DFT results

gas-phase SiH₂Cl₂ activation by Mo(CO)₅ through oxidative addition to yield Mo(SiH₂Cl)Cl(CO)₅
functional: ωB97M-V//ωB97X-D3(BJ)
remark: this method missed its lab check on transition metals' reaction enthalpies
H(products) − H(reactants) at 298 K: -17.4 kJ mol⁻¹
ΔrG(100 °C, 1 bar): 44.0 kJ mol⁻¹
ΔrG(200 °C, 1 bar): 61.0 kJ mol⁻¹
ΔrG(300 °C, 1 bar): 77.7 kJ mol⁻¹
ΔrG(400 °C, 1 bar): 94.4 kJ mol⁻¹

gas-phase reaction SbMe3 + H2O → SbMe2(OH) + CH4
functional: ωB97M-V//PBE0-D3(BJ)
remark: not checked against measurements
molar enthalpy of reaction, Δ_rH_m, at 298 K: -44.0 kJ mol⁻¹
ΔG (298 K, 1 bar): -44 kJ mol⁻¹
ΔG (500 K, 1 bar): -44 kJ mol⁻¹
ΔG (700 K, 1 bar): -44 kJ mol⁻¹